Simulation summary

AgInW2O8 [P2/c], -2.4% biaxial strain in the (001) plane by r2SCAN meta-GGA → longest W bond length in the first coordination shell 2.188 Å, strain perpendicular to the (001) plane 1.959 %
HfWO5 [Pmn21], biaxially strained by +1% in the (010) plane by DFT-LDA → longest W bond length in the first coordination shell 2.058 Å, strain perpendicular to the (010) plane -0.480 %